| Formula | Case | Functional | Remark | Result |
|---|---|---|---|---|
| tetragonal P4mm PbTiO₃(001) ferroelectric capacitor with Ir(001) electrodes under short-circuit boundary conditions | 16 cation planes thick, ending in TiO2 below and PbO above, fcc Ir strained to fit the film, abrupt single-domain model, at the bottom electrode | r2SCAN+rVV10 | this method missed its lab check; carriers spilled into the film in r2SCAN+rVV10, so barriers and fields reflect a pinned band edge, not the interface; includes any change in the interface's bonding | change in the electron barrier on polarization switching (pointing away from the electrode minus toward it) 1.22 eV; effective screening length 0.066 Å |
| capacitor at V = 0 (film: wurtzite Zn₀.₆₇Mg₀.₃₃O (0001), both electrodes: TiC (111) with C termination) | 8-cation-layer film, minority cations ordered in zigzag chains, rocksalt TiC electrodes strained to the film lattice, monodomain | PBEsol on r2SCAN+rVV10 geometries | the same calculation in r2SCAN+rVV10 missed its lab check; the electrode is strained by up to 6.1%; an electrode reconstructed; an interface reacted; a band edge may be pinned at the Fermi level; includes any change in the interface's bonding | change in the electron barrier on polarization switching (pointing away from the electrode minus toward it) 1.08 eV |
| capacitor at V = 0 (film: wurtzite Zn₀.₆₇Mg₀.₃₃O (0001), both electrodes: CoSi₂ (111) with Si termination) | 8 cation planes thick, ordered alloy with zigzag chains of the rarer cation, fluorite-type CoSi2 strained to fit the film, single domain | LDA on r2SCAN+rVV10 geometries | the same calculation in r2SCAN+rVV10 missed its lab check; an electrode reconstructed; an interface reacted; a band edge is near the Fermi level in r2SCAN+rVV10, so carriers may spill into the film; includes any change in the interface's bonding | change in the electron barrier on polarization switching (pointing away from the electrode minus toward it) -0.28 eV |
| a shorted capacitor of polar (Pca21) Hf0.5Zr0.5O2 (001) between Ti-ended TiN(111) electrodes | 8 cation planes thick, ordered alloy, rock-salt TiN strained to fit the film, abrupt single-domain model, polarization counted from cubic fluorite, with Mo in place of the metal of the electrode's first plane at its top interface, at the bottom electrode | RPBE on r2SCAN+rVV10 geometries | the same calculation in r2SCAN+rVV10 missed its lab check; includes any change in the interface's bonding | change in the electron barrier on polarization switching (pointing away from the electrode minus toward it) 0.53 eV |
| a shorted capacitor of wurtzite Al0.86B0.14N (0001) between Si-ended CoSi2(111) electrodes | 8 cation planes thick, ordered alloy with zigzag chains of the rarer cation, fluorite-type CoSi2 strained to fit the film, abrupt single-domain model | RPBE on r2SCAN+rVV10 geometries | the same calculation in r2SCAN+rVV10 missed its lab check; the electrode is strained by up to 7.1%; an electrode reconstructed; includes any change in the interface's bonding | change in the electron barrier on polarization switching (pointing away from the electrode minus toward it) -0.27 eV |
| (001)-oriented polar orthorhombic HfO₂ (space group Pca2_1) between short-circuited titanium-terminated TiN(111) electrodes | 8 cation planes thick, rock-salt TiN strained to fit the film, abrupt single-domain model, polarization counted from cubic fluorite, with 1/2 O removed and 1/2 F added for each outermost cation at its top interface, at the top electrode | LDA on r2SCAN+rVV10 geometries | the same calculation in r2SCAN+rVV10 missed its lab check; includes any change in the interface's bonding | change in the electron barrier on polarization switching (pointing away from the electrode minus toward it) 0.28 eV |
| shorted metal-ferroelectric-metal structure of Pca2_1 Hf₀.₅Zr₀.₅O₂(001) with Mo(110) as top and bottom electrodes | 8 cation planes thick, ordered alloy, bcc Mo strained to fit the film, abrupt single-domain model, polarization counted from cubic fluorite, with W in place of the metal of the electrode's first plane at its top interface, at the top electrode | RPBE on r2SCAN+rVV10 geometries | the same calculation in r2SCAN+rVV10 missed its lab check; includes any change in the interface's bonding | change in the electron barrier on polarization switching (pointing away from the electrode minus toward it) -0.46 eV |
| shorted metal-ferroelectric-metal structure of Pca2_1 HfO₂(001) with W(110) as top and bottom electrodes | 8 cation planes thick, bcc W strained to fit the film, abrupt single-domain model, polarization counted from cubic fluorite, with 1/2 H added for each outermost cation at its top interface, at the bottom electrode | PBEsol on r2SCAN+rVV10 geometries | the same calculation in r2SCAN+rVV10 missed its lab check; includes any change in the interface's bonding | change in the electron barrier on polarization switching (pointing away from the electrode minus toward it) -0.43 eV |
| Pca2_1 Hf₀.₅Zr₀.₅O₂(111) ferroelectric capacitor with Ir(111) electrodes under short-circuit boundary conditions | 6 cation planes thick, ordered alloy, fcc Ir strained to fit the film, abrupt single-domain model, polarization counted from cubic fluorite, with 1/2 O removed for each outermost cation at its top interface, at the top electrode | r2SCAN+rVV10 | this method missed its lab check; includes any change in the interface's bonding | change in the electron barrier on polarization switching (pointing away from the electrode minus toward it) 0.03 eV; effective screening length 0.003 Å |
| a shorted capacitor of polar (Pca21) HfO2 (001) between Hf-ended HfN(111) electrodes | 8 cation planes thick, rock-salt HfN strained to fit the film, abrupt single-domain model, polarization counted from cubic fluorite | RPBE on r2SCAN+rVV10 geometries | the same calculation in r2SCAN+rVV10 missed its lab check; the electrode is strained by up to 5.8%; includes any change in the interface's bonding | change in the electron barrier on polarization switching (pointing away from the electrode minus toward it) -0.71 eV |
| shorted MIM capacitor with a wurtzite AlN(0001) dielectric and Pt(111) electrodes | 8 cation planes thick, fcc Pt strained to fit the film, abrupt single-domain model, with 1/3 N added for each outermost cation at its top interface, at the top electrode | RPBE on r2SCAN+rVV10 geometries | the same calculation in r2SCAN+rVV10 missed its lab check; an electrode reconstructed; includes any change in the interface's bonding | change in the electron barrier on polarization switching (pointing away from the electrode minus toward it) -0.41 eV |
| a shorted capacitor of wurtzite Ga0.67Sc0.33N (0001) between N-ended ZrN(111) electrodes | 8 cation planes thick, ordered alloy with zigzag chains of the rarer cation, rock-salt ZrN strained to fit the film, abrupt single-domain model | LDA on r2SCAN+rVV10 geometries | the same calculation in r2SCAN+rVV10 missed its lab check; an electrode reconstructed; includes any change in the interface's bonding | change in the electron barrier on polarization switching (pointing away from the electrode minus toward it) 1.41 eV |
| Pca2_1 Hf₀.₅Zr₀.₅O₂(111) ferroelectric capacitor with Rh(111) electrodes under short-circuit boundary conditions | 6 cation planes thick, ordered alloy, fcc Rh strained to fit the film, abrupt single-domain model, polarization counted from cubic fluorite, with 1/2 O added and 1/2 H added for each outermost cation at its top interface, at the top electrode | LDA on r2SCAN+rVV10 geometries | the same calculation in r2SCAN+rVV10 missed its lab check; includes any change in the interface's bonding | change in the electron barrier on polarization switching (pointing away from the electrode minus toward it) -0.23 eV |
| a shorted capacitor of tetragonal (P4mm) PbTiO3 (001) on SrO-ended SrRuO3(001) and under Pd(001) | 17 cation planes thick, ending in TiO2, cubic perovskite SrRuO3 and fcc Pd strained to fit the film, abrupt single-domain model, at the top electrode | RPBE on r2SCAN+rVV10 geometries | the same calculation in r2SCAN+rVV10 missed its lab check; sensitive to spin; a band edge is near the Fermi level in r2SCAN+rVV10, so carriers may spill into the film; carriers spilled into the film in r2SCAN+rVV10, so barriers and fields reflect a pinned band edge, not the interface; includes any change in the interface's bonding | change in the electron barrier on polarization switching (pointing away from the electrode minus toward it) 0.86 eV |
| a shorted capacitor of polar (Pca21) HfO2 (111) between Ru(0001) electrodes | 6 cation planes thick, hcp Ru strained to fit the film, abrupt single-domain model, polarization counted from cubic fluorite, with 1/2 O removed and 1/2 N added for each outermost cation at its top interface, at the top electrode | LDA on r2SCAN+rVV10 geometries | the same calculation in r2SCAN+rVV10 missed its lab check; includes any change in the interface's bonding | change in the electron barrier on polarization switching (pointing away from the electrode minus toward it) 0.11 eV |
| a shorted capacitor of wurtzite ZnO (0001) between Mo(110) electrodes | 8 cation planes thick, bcc Mo strained to fit the film, single domain | PBEsol on r2SCAN+rVV10 geometries | the same calculation in r2SCAN+rVV10 missed its lab check; an interface reacted; carriers spilled into the film in r2SCAN+rVV10, so barriers and fields reflect a pinned band edge, not the interface; includes any change in the interface's bonding | change in the electron barrier on polarization switching (pointing away from the electrode minus toward it) -0.04 eV |